First-principles data

DD-r2SCAN predicts that the V(O)-F(O) complex in monoclinic hafnium dioxide (O sites: CN = 3 to Hf, d_avg = 2.08 Å, and CN = 3 to Hf, d_avg = 2.08 Å, M = 0 μB (q = +3), 1 μB (q = +2)) (remark: the pair isn't bound at some charges; the host also self-traps holes; such values missed their lab check) has a vertical emission energy for radiative capture of a hole by the defect in charge state +2 of 2.56 eV and an optical ionization energy (vertical) for hole detrapping from charge +3 of 5.25 eV.

HISS gives interstitial N in diamond cubic Si (Fd-3m) (net spin 1 μB at charge 0 and 0 μB at charge -1, in a metastable form at charge 0) (remark: such values missed their lab check) a vertical emission energy for radiative capture of an electron by the defect in charge state 0 of 0.71 eV, a vertical defect-to-conduction-band transition energy, initial charge -1 of 1.04 eV, a vertical emission energy for radiative capture of a hole by the defect in charge state -1 of 0.38 eV and an optical ionization energy (vertical) for hole detrapping from charge 0 of 0.72 eV.

hybrid DFT (HSE06) gives Cu on Hf's site in HfZrO4 (Pc) (net spin 1 μB at charge -2 and 0 μB at charge -3) (remark: the host also self-traps holes; such energies were too low in their lab check) a vertical emission energy for radiative capture of a hole by the defect in charge state -3 of 2.54 eV and an optical ionization energy (vertical) for hole detrapping from charge -2 of 5.02 eV.

HISS predicts that Hg on Si's site in α-quartz SiO2 (P3221) (net spin 1 μB at charge -1 and 0 μB at charge -2, in a metastable form at charge -2) (remark: such values missed their lab check) has a vertical emission energy for radiative capture of an electron by the defect in charge state -1 of 3.51 eV, a vertical defect-to-conduction-band transition energy, initial charge -2 of 5.48 eV, a vertical emission energy for radiative capture of a hole by the defect in charge state -2 of 3.49 eV and an optical ionization energy (vertical) for hole detrapping from charge -1 of 5.47 eV.

DD-r2SCAN predicts that N on Ga's site in wurtzite GaN (P63mc) (net spin 0 μB at charge +2 and 1 μB at charge +1, in a metastable form at charge +1) (remark: a lower electronic state was found; such values missed their lab check) has a vertical emission energy for radiative capture of an electron by the defect in charge state +2 of 1.56 eV, a vertical defect-to-conduction-band transition energy, initial charge +1 of 3.35 eV, a vertical emission energy for radiative capture of a hole by the defect in charge state +1 of 0.34 eV and an optical ionization energy (vertical) for hole detrapping from charge +2 of 2.13 eV.

hybrid DFT (HSE06) predicts that the point defect Al(Si) in 4H-carborundum (Si(h) site, total magnetization 1 μ_B (q = 0) and 0 μ_B (q = -1)) (remark: such energies were too low in their lab check) has a vertical emission energy for radiative capture of an electron by the defect in charge state 0 of 2.79 eV, a vertical defect-to-conduction-band transition energy, initial charge -1 of 3.11 eV and an optical ionization energy (vertical) for hole detrapping from charge 0 of 0.35 eV.

HISS gives Si on N's site next to a vacancy of N in β-Si3N4 (P63/m) (on the N site with 3 Si neighbours at a mean 1.73 Å and the N site with 3 Si neighbours at a mean 1.74 Å, net spin 0 μB at charge +2 and 1 μB at charge +1, in a metastable form at charge +2) (remark: such values missed their lab check) a vertical emission energy for radiative capture of an electron by the defect in charge state +2 of 3.47 eV, a vertical defect-to-conduction-band transition energy, initial charge +1 of 5.77 eV, a vertical emission energy for radiative capture of a hole by the defect in charge state +1 of 0.86 eV and an optical ionization energy (vertical) for hole detrapping from charge +2 of 3.16 eV.

HISS gives the point defect Li(Ga) in β-gallia (Ga sublattice position coordinated by 4 O atoms, mean separation 1.84 Å, total spin magnetization 3 μB (charge state +1), 2 μB (charge state 0), metastable state of the 0 defect) (remark: the spin is unsure; the host also self-traps holes; such values missed their lab check) a vertical emission energy for radiative capture of a hole by the defect in charge state 0 of 0.34 eV and an optical ionization energy (vertical) for hole detrapping from charge +1 of 3.19 eV.

DD-r2SCAN gives the point defect Ca(Al) in alpha-aluminium oxide (spin-polarized, total moment 1 μB at charge state 0 and 0 μB at charge state -1) (remark: such values missed their lab check) a vertical emission energy for radiative capture of an electron by the defect in charge state 0 of 6.32 eV, a vertical defect-to-conduction-band transition energy, initial charge -1 of 9.64 eV, a vertical emission energy for radiative capture of a hole by the defect in charge state -1 of 0.51 eV and an optical ionization energy (vertical) for hole detrapping from charge 0 of 3.83 eV.

hybrid DFT (HSE06) predicts that the point defect Hf(C) in diamond (carbon) (spin-polarized, total moment 1 μB at charge state +1 and 0 μB at charge state 0) (remark: such energies were too low in their lab check) has a vertical emission energy for radiative capture of an electron by the defect in charge state +1 of 4.45 eV, a vertical defect-to-conduction-band transition energy, initial charge 0 of 5.06 eV, a vertical emission energy for radiative capture of a hole by the defect in charge state 0 of 0.23 eV and an optical ionization energy (vertical) for hole detrapping from charge +1 of 0.84 eV.